Calculated properties

compound	symmetry	functional	electrical resistivity along the a axis at 300 K [μΩ cm]	resistivity parallel to c at 300 K [μΩ cm]	measured
Ti5Ge3	P63/mcm	r²SCAN	76	38	resistivity 163.9 μΩ cm (298 K)
Zr3P	#86	PBEsol	190	210	-